Calculated properties

bare Mo(110), reaction GaMe3 → GaMe2* + Me* (GaMe3 = trimethylgallium) at a full inhibitor layer of butanethiol (bound by BuSH → C4H9S* + ½ H2; 5.9 per nm²), less one molecule per cell,, 1.54 nm² cell, gas at 10 Pa | transition-state theory on optB88-vdW//r²SCAN+rVV10 (remark: not checked against measurements; from a constrained structure, not a true saddle; the product can fall back, so it assumes a further step that takes 1 s; the top may be a constrained point on the way into the layer; with estimated vibrations) | log10 of the site-normalized net reaction rate in s⁻¹ at 150 °C, with competing channels neglected -6.0 | log10 of the site-normalized net reaction rate in s⁻¹ at 250 °C, with competing channels neglected -7.6 | log10 of the site-normalized net reaction rate in s⁻¹ at 350 °C, with competing channels neglected -8.7
amorphous SiO₂ with 4.1 OH/nm², (ethylcyclopentadienyl)(pyrrolyl)ruthenium adsorbed, A = 1.45 nm² per cell | transition-state theory on r²SCAN+rVV10 (remark: not checked against measurements; one patch of a glass that a learned potential made; the slab has a lower form) | Arrhenius activation energy for molecular desorption (250 °C) 1.40 eV | log10 of the pre-exponential factor for molecular desorption in s⁻¹ at 250 °C 18.8 | base-10 logarithm of the rate constant for desorption of the intact molecule in s⁻¹ at 150 °C 2.0 | base-10 logarithm of the rate constant for desorption of the intact molecule in s⁻¹ at 250 °C 5.2 | base-10 logarithm of the rate constant for desorption of the intact molecule in s⁻¹ at 350 °C 7.4 | base-10 logarithm of the rate constant for desorption of the intact molecule in s⁻¹ at 450 °C 8.9
an O vacancy with added H near the interface of amorphous Al2O3 on amorphous InGa3Zn2O8, 5.2 Å into the amorphous Al2O3 from interface 1 | TASK (remark: one site in one model; shallow levels aren't counted; the passivant doesn't stay bonded at the defect) | stable charge state q at EF = EV (amorphous InGa₃Zn₂O₈) 3 e | q at EF = E_CBM of amorphous InGa₃Zn₂O₈ 1 e
InGaZnO4 (space group P2/m), Cr on Ga's site, Ga and Zn ordered in rows, charge 0, spin 3/2, about Cs symmetry, nucleus: O with 1 Ga at 1.86 Å, 1 Cr at 1.94 Å and 1 Zn at 2.01 Å, 1.94 Å from the atom with the most spin, mean of 2 alike | r²SCAN on HSE06 geometries (remark: in a test radical the isotropic part was over 25% off the all-electron value) | isotropic ¹⁷O HFCC -9.62 MHz | ¹⁷O dipolar hyperfine coupling T (A∥ = a_iso + 2T) 2.12 MHz
H-terminated Si(100)-(2×1), one H per surface dimer atom, tetrakis(ethylmethylamido)hafnium adsorbed, at a gas pressure of 10 Pa, in a 1.18 nm² simulation cell | transition-state theory on HSE06-D3(BJ)//r²SCAN+rVV10 (remark: not checked against measurements) | log10(θ) at adsorption-desorption equilibrium for the intact molecule, 250 °C, reactions ignored -7.3
CH₃NHCH* → CH₃NHC* + H* on Ir(111) | rev-vdW-DF2 | transition-state C–H bond length for the bond being broken 1.36 Å | ν‡ (magnitude of the imaginary frequency, fixed slab) 552 cm⁻¹ | Bader charge on the adsorbate in the transition state (net) -0.10 e | ΔZPE‡ (forward) -0.14 eV
Σ31 (651)[-111] symmetric tilt grain boundary in CsCl-type IrAl | DFT (r2SCAN) (remark: not checked against measurements) | grain boundary energy (γgb) 1.293 J m⁻² | interface excess volume per area 0.37 Å
tungsten monocarbide (space group No. 187), interstitial oxygen atom, O₂ partial pressure of 1 bar, provided no compound precipitates | RPBE on rescaled r²SCAN geometries (remark: not checked against measurements) | log10 of the oxygen solubility (atoms per host atom) at 100 °C -39.8 | log10 of the oxygen solubility (atoms per host atom) at 400 °C -24.5 | log10 of the oxygen solubility (atoms per host atom) at 800 °C -17.4
NH2 adsorbed on Ru(0001) precovered with 5.9 N per nm², 1.02 nm² cell | rev-vdW-DF2 | sum of net atomic Bader charges over the adsorbate -0.26 e | adsorption-induced work function change -0.48 eV | highest harmonic vibrational frequency of the adsorbate 3422 cm⁻¹
rhombohedral yttrium oxide fluoride (space group No. 166), sulfur at the oxygen position | hybrid DFT (HSE06) (remark: a further charge may be stable) | max. stable charge state q 6 e
the reaction SiCl2CH3* → CH3* + SiCl2* on Ni-terminated δ-Ni2Si(100) (axes b < a < c) | rev-vdW-DF2 | transition-state C–Si bond length for the bond being broken 2.90 Å | ν‡ (magnitude of the imaginary frequency, fixed slab) 108 cm⁻¹ | Bader charge on the adsorbate in the transition state (net) -0.08 e | ΔZPE‡ (forward) -0.04 eV
amorphous phase of In-Ga-Zn-O with 1:3:6 cation stoichiometry, Zn atom (bonded to 4 O; 2.94 Å from the defect) at an O vacancy (charge +2; the missing O was bonded to 1 In and 2 Zn; nearest metals In at 2.3 Å, Zn at 2.6 Å, Zn at 2.9 Å, Zn at 2.9 Å and Zn at 3.1 Å) | LAK on r²SCAN geometries (remark: such values missed their lab check; a learned potential made the glass) | zinc-67 quadrupolar coupling C_Q -15.7 MHz
amorphous In-Ga-Zn oxide (In:Ga:Zn = 5:1:6), Zn atom (bonded to 4 O; 2.97 Å from the defect) at an O vacancy holding one H (charge +1; as H on metal; the missing O was bonded to 1 In, 1 Ga and 2 Zn; nearest metals Ga at 1.8 Å, Zn at 2.0 Å, In at 2.1 Å, Zn at 2.7 Å and Zn at 3.0 Å) | HSE06 on r²SCAN geometries (remark: such values missed their lab check; a learned potential made the glass) | zinc-67 quadrupolar coupling C_Q 22.5 MHz
gas-phase reaction Ga(NEt2)3 + NH3 → Ga(NH2)(NEt2)2 + HNEt2 | transition-state theory on PBE0-D3(BJ) (remark: not checked against measurements; the saddle lies below the separated products; the reactants first form a complex; the barrier from the reactants' complex may be much higher) | lg(k′/s⁻¹) at 200 °C and 100 Pa coreactant partial pressure, pseudo-first-order 2.8 | lg(k′/s⁻¹) at 300 °C and 100 Pa coreactant partial pressure, pseudo-first-order 2.6 | lg(k′/s⁻¹) at 400 °C and 100 Pa coreactant partial pressure, pseudo-first-order 2.5
self-trapped holes (a peroxide at charge +2) in amorphous Ga-Zn oxide (Ga:Zn = 2:1), on atoms within a few Å of an O site at the top of the valence band, originally bonded to Zn at 1.81 Å, Zn at 1.84 Å, Zn at 1.91 Å | HSE06 (relaxed in HSE06) (remark: a learned potential made the glass; not checked against measurements, and a related check on crystals missed; one site in one model) | effective electron–electron correlation energy U -0.46 eV
SF6 adsorbed on TiN(111), with a full layer of NH in the places of the next N, coverage 1.08 per nm², intact | r²SCAN+rVV10 (remark: an idealized termination; at best metastable, as a reacted form is lower in r2SCAN+rVV10) | adsorbate charge state from Bader charge analysis (net charge, electron gain negative) -0.23 e | work function change upon adsorption 0.92 eV